First-principles data

r²SCAN run on Ba2GeP2 (P21/c), point defect Cu_Ge, 1 in 8 finished: unit-cell edge length a = 8.614 angstrom, lattice parameter b = 9.590 angstrom, length of lattice vector c = 7.532 angstrom, mean dopant-site bond length (CN = 3) = 2.336 angstrom, relative variation of the volume per atom = -0.297 %
PBEsol run on Cr2Nb2C3Si (P3m1), point defect Mn_Cr (site 2 of 4), 8.33% Mn (remark: doubtful) finished: N(E) within ~0.4 eV of E_F = 0.652 states/eV per atom, spin polarization near the Fermi level = 15.09 %, net magnetic moment of the simulation cell (spin only) = 9.864 Bohr magnetons, maximum local spin moment = 2.075 Bohr magnetons
HSE06 run on gamma′-TaCo3 finished: calculated band-gap energy = 0.0 eV
r²SCAN run on Ba2YO3F (P4/nmm), (100) surface, 6.5 Å film finished: electron affinity χ = 0.9 eV